crystal & symmetry & functional & result \\
\hline
WVTa$_6$ & No. 65 & r2SCAN meta-GGA & V-projected spin moment magnitude from a calculation with spin-orbit coupling 1.57 Bohr magnetons \\
Ag$_2$Sb$_3$Te$_3$Se$_2$ & No. 139 & r2SCAN+rVV10 & density of states at the Fermi level with spin-orbit coupling 0.31 per eV per atom \\
Y2Pt8P & Amm2 & r2SCAN meta-GGA & stiffness coefficient c$_{44}$ 41.4 GPa; stiffness coefficient c$_{55}$ 68.1 GPa; stiffness coefficient c$_{66}$ 77.9 GPa \\
Fe2Ge3 & P-4c2 & r2SCAN meta-GGA & effective valence band density of states (300 K) 1.7e+20 cm^-3; energy separation to the next valence band of the same spin 0.00 eV; energy spacing ΔE between the α- and β-spin valence-band tops 0.02 eV \\
Ni$_{2}$P$_{2}$U & I4/mmm, #139 & r2SCAN meta-GGA & bulk elastic modulus 134 GPa \\
Au$_5$RhCa$_6$ & No. 71 & r2SCAN meta-GGA & ρλ along the worst axis 12.4 ×10⁻¹⁶ Ω m² \\
Pt$_3$Pd$_{12}$Mn & No. 123 & r2SCAN meta-GGA & Mn 3d orbital occupancy per atom 5.4; centre of gravity of the occupied Mn 3d states with respect to the Fermi energy -2.79 eV; Pd 4d orbital occupancy per atom 9.3; centre of gravity of the occupied Pd 4d states with respect to the Fermi energy -2.67 eV; Pt 5d orbital occupancy per atom 9.0; centre of gravity of the occupied Pt 5d states with respect to the Fermi energy -2.93 eV \\
BiY$_6$Sb$_2$As$_3$ & No. 12 & r2SCAN+rVV10 & mean Bader effective charge Q$_B$ of Y 1.77 e; mean Bader effective charge Q$_B$ of Bi -1.61 e; mean Bader effective charge Q$_B$ of Sb -1.71 e; mean Bader effective charge Q$_B$ of As -1.86 e \\